| crystal | case | theory | remark | initial-state Ga 1s binding-energy shift (relative to its element's mean in the defect-free film) [eV] | initial-state Ga 1s binding-energy shift (relative to the same atom without the defect) [eV] |
|---|---|---|---|---|---|
| amorphous InGaZnO4 with a low mass density of 4.75 g cm⁻³ | Ga atom (bonded to 5 O; to 4 O without the defect; 3.38 Å from the defect) at interstitial H (charge -1; as H on metal; nearest metals In at 1.7 Å, Zn at 3.2 Å, Ga at 3.4 Å, Ga at 3.7 Å and Zn at 3.8 Å) | r²SCAN | not checked against measurements; a learned potential made the glass; usually not the lowest form at this charge; without the cell's charged background, about 0.2 eV higher per unit of positive charge; with the core hole its sign may differ | -0.27 | -0.16 |